## near-interface indium dangling bond (backed by two phosphorus atoms and one oxygen atom) in a stack of HfO2 on indium-terminated InP(001), 0.9 Å into the InP from interface 2, the lower cation-terminated (001) face of InP against HfO2, total charge +1, reaction: In-H + H in a bond of the channel → bare In + H2
HISS + transition-state theory with a kT/h prefactor results
remark: one path at one site in one model; the bonds that change differ from those named; the products have a lower arrangement; not checked against measurements
log10 of the ZPE-corrected reverse rate constant in s⁻¹ at 125 °C: -2.8
log10 of the ZPE-corrected reverse rate constant in s⁻¹ at 400 °C: 3.8

## a Si dangling bond (backed by two Si and one O) near the interface of SiO2 on Si(001) (model 3), 0.7 Å into the Si from interface 2, total charge +1, reaction: Si-H → bare Si + H in a nearby bond
HISS + transition-state theory with a kT/h prefactor results
remark: one path at one site in one model; the same calculation in HSE06 missed its lab check
log10 of the ZPE-corrected reverse rate constant in s⁻¹ at 125 °C: 2.6
log10 of the ZPE-corrected reverse rate constant in s⁻¹ at 400 °C: 7.0

## O dangling bond (backed by one Si) near the interface of SiO2 on Si0.75Ge0.25(001) strained to Si, 5.3 Å into the amorphous SiO2 from interface 1, total charge 0, reaction: O-H + H′2 → O-H′ + HH′
r²SCAN + transition-state theory with a kT/h prefactor results
remark: one path at one site in one model; the products have a lower arrangement; the same calculation in HSE06 missed its lab check
log10 of the ZPE-corrected reverse rate constant in s⁻¹ at 125 °C: -22.2
log10 of the ZPE-corrected reverse rate constant in s⁻¹ at 400 °C: -7.6

## an O vacancy near the interface of amorphous Al2O3 on amorphous In3GaZn2O8, 6.6 Å into the amorphous In3GaZn2O8 from interface 2, total charge 0, reaction: the O vacancy + H2 → 2 H on its cations
HSE06 + transition-state theory with a kT/h prefactor results
remark: one path at one site in one model; the H2 is bound to the site; an end point may not be fully relaxed; may include a change elsewhere in the stack; more than one step, with one saddle converged; not checked against measurements
log10 of the ZPE-corrected reverse rate constant in s⁻¹ at 125 °C: -0.9
log10 of the ZPE-corrected reverse rate constant in s⁻¹ at 400 °C: 5.0

## a Ge dangling bond (backed by two Si and one Ge) near the interface of SiO2 on relaxed Si0.25Ge0.75(001), 1.4 Å into the Si0.25Ge0.75 from interface 1, total charge +1, reaction: Ge-H + H in a bond of the channel → bare Ge + H2
r²SCAN + transition-state theory with a kT/h prefactor results
remark: one path at one site in one model; the same calculation in HSE06 missed its lab check
log10 of the ZPE-corrected reverse rate constant in s⁻¹ at 125 °C: 2.5
log10 of the ZPE-corrected reverse rate constant in s⁻¹ at 400 °C: 7.0

## O vacancy near the SiO2/Si0.5Ge0.5(001) interface, Si0.5Ge0.5 coherently strained to Si, 0.9 Å into the Si0.5Ge0.5 from interface 1, total charge 0, reaction: Si-Si + H2 → Si-H + H-Si
r²SCAN+rVV10 + transition-state theory with a kT/h prefactor results
remark: one path at one site in one model; not checked against measurements
log10 of the ZPE-corrected reverse rate constant in s⁻¹ at 125 °C: -11.8
log10 of the ZPE-corrected reverse rate constant in s⁻¹ at 400 °C: -1.5

## N DB with three Ga back bonds near the Si3N4/GaN interfaces on the polar faces, 0.9 Å into the GaN from interface 2, the N face, (000-1), of GaN against Si3N4, total charge 0, reaction: N• + H2 → N-H + H
r²SCAN+rVV10 + transition-state theory with a kT/h prefactor results
remark: one path at one site in one model; the released atom ends up bonded, not free; not checked against measurements
log10 of the ZPE-corrected reverse rate constant in s⁻¹ at 125 °C: 1.0
log10 of the ZPE-corrected reverse rate constant in s⁻¹ at 400 °C: 6.1

## ordinary oxygen site in the vicinity of the interface of amorphous Al2O3 on amorphous InGaZnO4, 3.2 Å into the amorphous Al2O3 from interface 1, total charge +1, reaction: O-H → H on another O, sought towards the channel's middle
HSE06 + transition-state theory with a kT/h prefactor results
remark: one path at one site in one model; the products have a lower arrangement; not checked against measurements
log10 of the ZPE-corrected reverse rate constant in s⁻¹ at 125 °C: 5.5
log10 of the ZPE-corrected reverse rate constant in s⁻¹ at 400 °C: 8.8

## regular carbon-carbon bond close to the polar-face 4H-SiC/SiO2 interface in model 4, 1.1 Å into the 4H-SiC from interface 1, the Si face, (0001), of 4H-SiC against SiO2, total charge +1, reaction: among the atoms of C-H-C, a step that breaks C-H and forms C-C and O-H
HISS + transition-state theory with a kT/h prefactor results
remark: one path at one site in one model; a more direct path may be much lower; the products have a lower arrangement; not checked against measurements
log10 of the ZPE-corrected reverse rate constant in s⁻¹ at 125 °C: -4.7
log10 of the ZPE-corrected reverse rate constant in s⁻¹ at 400 °C: 2.7

## regular O atom near the interface of amorphous Al2O3 on β-Ga2O3(-201), 2.6 Å into the amorphous Al2O3 from interface 2, total charge +1, reaction: O-H → H on another O, sought towards the channel's middle
r²SCAN + transition-state theory with a kT/h prefactor results
remark: one path at one site in one model; the products have a lower arrangement; not checked against measurements
log10 of the ZPE-corrected reverse rate constant in s⁻¹ at 125 °C: 4.3
log10 of the ZPE-corrected reverse rate constant in s⁻¹ at 400 °C: 8.1

## ordinary oxygen site in the vicinity of the interface of amorphous Al2O3 on amorphous InGa3Zn2O8, 4.0 Å into the amorphous InGa3Zn2O8 from interface 1, total charge +1, reaction: O-H → H on another O, sought towards the channel's middle
r²SCAN + transition-state theory with a kT/h prefactor results
remark: one path at one site in one model; the products have a lower arrangement; not checked against measurements
log10 of the ZPE-corrected reverse rate constant in s⁻¹ at 125 °C: 7.6
log10 of the ZPE-corrected reverse rate constant in s⁻¹ at 400 °C: 10.0

## •Si≡(Ge,O,Si) dangling bond near the interface of the HfO2/SiO2/Si0.75Ge0.25(001) stack with the Si0.75Ge0.25 strained to Si, 0.6 Å into the Si0.75Ge0.25 from interface 1, the upper (001) face of Si0.75Ge0.25 against SiO2, total charge 0, reaction: Si• + HF → Si-F + H
LC-ωPBE + transition-state theory with a kT/h prefactor results
remark: one path at one site in one model; the released atom ends up bonded, not free; an end point may not be fully relaxed; not checked against measurements
log10 of the ZPE-corrected reverse rate constant in s⁻¹ at 125 °C: -14.4
log10 of the ZPE-corrected reverse rate constant in s⁻¹ at 400 °C: -3.0

## near-interface C dangling bond with three Si back-bonds at Al2O3/4H-SiC(0001), 0.9 Å into the 4H-SiC from interface 2, the C face, (000-1), of 4H-SiC against Al2O3, total charge 0, reaction: C• + H2 → C-H + H
r²SCAN+rVV10 + transition-state theory with a kT/h prefactor results
remark: one path at one site in one model; the released atom ends up bonded, not free; the products have a lower arrangement; the same calculation in HSE06 missed its lab check
log10 of the ZPE-corrected reverse rate constant in s⁻¹ at 125 °C: 10.4
log10 of the ZPE-corrected reverse rate constant in s⁻¹ at 400 °C: 11.7

## an N dangling bond (backed by two Si) near the interface of Si3N4 on the polar faces of Al0.25Ga0.75N, 3.3 Å into the amorphous Si3N4 from interface 2, the N face, (000-1), of Al0.25Ga0.75N against Si3N4, total charge 0, reaction: N• + H2 → N-H + H
r²SCAN + transition-state theory with a kT/h prefactor results
remark: one path at one site in one model; the released atom ends up bonded, not free; more than one step, with one saddle converged; not checked against measurements
log10 of the ZPE-corrected reverse rate constant in s⁻¹ at 125 °C: -6.1
log10 of the ZPE-corrected reverse rate constant in s⁻¹ at 400 °C: 1.9

## V_O near the a-HfO2/a-In2O3 interface, 2.0 Å into the amorphous HfO2 from interface 1, total charge 0, reaction: the O vacancy + H2 → 2 H on its cations
RPBE + transition-state theory with a kT/h prefactor results
remark: one path at one site in one model; the H2 is bound to the site; a lower spin state wasn't relaxed; not checked against measurements
log10 of the ZPE-corrected reverse rate constant in s⁻¹ at 125 °C: 1.3
log10 of the ZPE-corrected reverse rate constant in s⁻¹ at 400 °C: 6.3

## V_O near the a-HfO2/a-InGa3Zn2O8 interface, 0.7 Å into the amorphous InGa3Zn2O8 from interface 1, total charge 0, reaction: the O vacancy + H2 → 2 H on its cations
HSE06 + transition-state theory with a kT/h prefactor results
remark: one path at one site in one model; an end point may not be fully relaxed; may include a change elsewhere in the stack; the products have a lower arrangement; not checked against measurements
log10 of the ZPE-corrected reverse rate constant in s⁻¹ at 125 °C: 8.6
log10 of the ZPE-corrected reverse rate constant in s⁻¹ at 400 °C: 10.6

## an As dangling bond (backed by two Ga and one Al) near the interface of Al2O3 on As-terminated GaAs(001), 1.0 Å into the GaAs from interface 2, the lower As-terminated (001) face of GaAs against Al2O3, total charge +1, reaction: As-H + H on an anion → bare As + H2
r²SCAN + transition-state theory with a kT/h prefactor results
remark: one path at one site in one model; the bonds that change differ from those named; an end point may not be fully relaxed; more than one step, with one saddle converged; a lower spin state wasn't relaxed; not checked against measurements
log10 of the ZPE-corrected reverse rate constant in s⁻¹ at 125 °C: -10.5
log10 of the ZPE-corrected reverse rate constant in s⁻¹ at 400 °C: -0.7

## ordinary oxygen site in the vicinity of the interface of amorphous Al2O3 on amorphous InGaZn4O7, 6.4 Å into the amorphous InGaZn4O7 from interface 1, total charge +1, reaction: O-H → H on another O, sought towards the channel's middle
HSE06 + transition-state theory with a kT/h prefactor results
remark: one path at one site in one model; the products have a lower arrangement; not checked against measurements
log10 of the ZPE-corrected reverse rate constant in s⁻¹ at 125 °C: 9.5
log10 of the ZPE-corrected reverse rate constant in s⁻¹ at 400 °C: 11.1

## Si dangling bond back-bonded to two N and one O near the Si4O5N2/Si(001) interface, 1.9 Å into the amorphous Si4O5N2 from interface 1, total charge 0, reaction: Si-H + NH3 → Si-NH2 + H2
r²SCAN+rVV10 + transition-state theory with a kT/h prefactor results
remark: one path at one site in one model; a route with other bond changes is lower; an end point may not be fully relaxed; more than one step, with one saddle converged; not checked against measurements
log10 of the ZPE-corrected reverse rate constant in s⁻¹ at 125 °C: -20.2
log10 of the ZPE-corrected reverse rate constant in s⁻¹ at 400 °C: -6.4

## V_O near the a-HfO2/a-In3GaZn2O8 interface, 0.0 Å into the amorphous HfO2 from interface 2, total charge 0, reaction: the O vacancy + H2 → 2 H on its cations
HSE06 + transition-state theory with a kT/h prefactor results
remark: one path at one site in one model; may include a change elsewhere in the stack; not checked against measurements
log10 of the ZPE-corrected reverse rate constant in s⁻¹ at 125 °C: 3.3
log10 of the ZPE-corrected reverse rate constant in s⁻¹ at 400 °C: 7.4

## V_O near the a-HfO2/a-InGaZn4O7 interface, 6.7 Å into the amorphous InGaZn4O7 from interface 1, total charge +1, reaction: H in the O vacancy → the vacancy + H on a nearby anion
HISS + transition-state theory with a kT/h prefactor results
remark: one path at one site in one model; the products have a lower arrangement; not checked against measurements
log10 of the ZPE-corrected reverse rate constant in s⁻¹ at 125 °C: 7.2
log10 of the ZPE-corrected reverse rate constant in s⁻¹ at 400 °C: 9.8

## an O vacancy near the interface of amorphous SiO2 on amorphous InGaZnO4 (model 2), 5.4 Å into the amorphous SiO2 from interface 1, total charge +1, reaction: Si-H-Si → Si-Si + H on a nearby anion
HISS + transition-state theory with a kT/h prefactor results
remark: one path at one site in one model; the products have a lower arrangement; not checked against measurements
log10 of the ZPE-corrected reverse rate constant in s⁻¹ at 125 °C: -8.8
log10 of the ZPE-corrected reverse rate constant in s⁻¹ at 400 °C: 0.3

## a regular Si-Ge bond near the interface of SiO2 on Ge(001), 0.2 Å into the amorphous SiO2 from interface 2, total charge 0, reaction: Si-Ge + H2 → Si-H + H-Ge
r²SCAN+rVV10 + transition-state theory with a kT/h prefactor results
remark: one path at one site in one model; not checked against measurements
log10 of the ZPE-corrected reverse rate constant in s⁻¹ at 125 °C: -1.7
log10 of the ZPE-corrected reverse rate constant in s⁻¹ at 400 °C: 4.5

## an O vacancy near the interface of La-doped HfO2/SiO2 on Si(001), 1.8 Å into the amorphous HfO2 from interface 2, the first interface of SiO2 with HfO2, total charge +1, reaction: H in the O vacancy → the vacancy + H on a nearby anion
r²SCAN + transition-state theory with a kT/h prefactor results
remark: one path at one site in one model; the products have a lower arrangement; not checked against measurements
log10 of the ZPE-corrected reverse rate constant in s⁻¹ at 125 °C: 5.3
log10 of the ZPE-corrected reverse rate constant in s⁻¹ at 400 °C: 8.6

## •Si≡(Ge,O,Si) dangling bond near the interface of the HfO2/SiO2/Si0.5Ge0.5(001) stack with the Si0.5Ge0.5 strained to Si, 0.7 Å into the Si0.5Ge0.5 from interface 1, the upper (001) face of Si0.5Ge0.5 against SiO2, total charge 0, reaction: Si• + H2O → Si-OH + H
HSE06 + transition-state theory with a kT/h prefactor results
remark: one path at one site in one model; the released atom ends up bonded, not free; the products have a lower arrangement; not checked against measurements
log10 of the ZPE-corrected reverse rate constant in s⁻¹ at 125 °C: 0.9
log10 of the ZPE-corrected reverse rate constant in s⁻¹ at 400 °C: 6.0

## an N dangling bond (backed by two Si) near the interface of Si3N4 on Si(001), 1.6 Å into the amorphous Si3N4 from interface 2, total charge 0, reaction: N-H → bare N + H in a nearby bond
HISS + transition-state theory with a kT/h prefactor results
remark: one path at one site in one model; the atom ends bonded to another, not bare; not checked against measurements
log10 of the ZPE-corrected reverse rate constant in s⁻¹ at 125 °C: -1.8
log10 of the ZPE-corrected reverse rate constant in s⁻¹ at 400 °C: 4.5

## vacant O site near the amorphous HfO2/monolayer WS2 interface, 1.1 Å into the amorphous HfO2 from interface 1, total charge +2, reaction: H in the O vacancy + H on a nearby anion → the vacancy + H2
HISS + transition-state theory with a kT/h prefactor results
remark: one path at one site in one model; may include a change elsewhere in the stack; not checked against measurements
log10 of the ZPE-corrected reverse rate constant in s⁻¹ at 125 °C: -2.3
log10 of the ZPE-corrected reverse rate constant in s⁻¹ at 400 °C: 4.1

## an O vacancy near the interface of amorphous La2O3 on amorphous SiO2, 1.8 Å into the amorphous La2O3 from interface 1, total charge 0, reaction: the O vacancy + H2 → 2 H on its cations
r²SCAN+rVV10 + transition-state theory with a kT/h prefactor results
remark: one path at one site in one model; the products have a lower arrangement; a lower spin state wasn't relaxed; not checked against measurements
log10 of the ZPE-corrected reverse rate constant in s⁻¹ at 125 °C: -18.7
log10 of the ZPE-corrected reverse rate constant in s⁻¹ at 400 °C: -5.6

## regular O atom near the amorphous Al2O3/bixbyite In2O3(001) interface, 0.0 Å into the amorphous Al2O3 from interface 2, total charge +1, reaction: O-H → H on another O, sought towards the channel's middle
HISS + transition-state theory with a kT/h prefactor results
remark: one path at one site in one model; the products have a lower arrangement; not checked against measurements
log10 of the ZPE-corrected reverse rate constant in s⁻¹ at 125 °C: 2.5
log10 of the ZPE-corrected reverse rate constant in s⁻¹ at 400 °C: 7.0

## an N dangling bond (backed by two Si) near the interface of Si2N2O on Si(001), 4.6 Å into the amorphous Si2N2O from interface 1, total charge 0, reaction: N• + H2 → N-H + H
LC-ωPBE + transition-state theory with a kT/h prefactor results
remark: one path at one site in one model; not checked against measurements
log10 of the ZPE-corrected reverse rate constant in s⁻¹ at 125 °C: 4.7
log10 of the ZPE-corrected reverse rate constant in s⁻¹ at 400 °C: 8.3

## C dangling bond (backed by three C) near the interface of SiO2 on diamond(111), 0.8 Å into the diamond from interface 2, total charge 0, reaction: C• + H2 → C-H + H
r²SCAN+rVV10 + transition-state theory with a kT/h prefactor results
remark: one path at one site in one model; not checked against measurements
log10 of the ZPE-corrected reverse rate constant in s⁻¹ at 125 °C: 10.4
log10 of the ZPE-corrected reverse rate constant in s⁻¹ at 400 °C: 11.7

## threefold-coordinated Ge atom with one dangling bond and three Ge neighbours, near the interface between HfO2 and Ge(001), 0.7 Å into the Ge from interface 2, the lower (001) face of Ge against HfO2, total charge 0, reaction: Ge• + H2 → Ge-H + H
LC-ωPBE + transition-state theory with a kT/h prefactor results
remark: one path at one site in one model; the released atom ends up bonded, not free; an end point may not be fully relaxed; may include a change elsewhere in the stack; more than one step, with one saddle converged; not checked against measurements
log10 of the ZPE-corrected reverse rate constant in s⁻¹ at 125 °C: 6.1
log10 of the ZPE-corrected reverse rate constant in s⁻¹ at 400 °C: 9.1